{"compound": "wurtzite InN", "space_group": "P63mc", "system": "+0.5% uniaxial strain along [0001]", "experiment": "unstrained InN (wurtzite, P63mc): hole mobility = 30 cm²/(V s) (300 K)", "method": "PBEsol on HSE06 bands+SOC", "hole mobility at 300 K (mean over directions) [cm²/(V s)]": 54.07, "hole mobility at 300 K (along the stress) [cm²/(V s)]": 42.88, "hole mobility at 300 K (across the stress, on average) [cm²/(V s)]": 59.66}
{"compound": "tetragonal PbTiO3", "space_group": "P4mm", "system": "(001) plane strained biaxially by +1.6%", "method": "PBEsol on HSE06 bands+SOC", "hole mobility at 300 K (mean over directions) [cm²/(V s)]": 83.95, "hole mobility at 300 K (in the strained plane, on average) [cm²/(V s)]": 104.1, "hole mobility at 300 K (normal to the strained plane) [cm²/(V s)]": 43.73}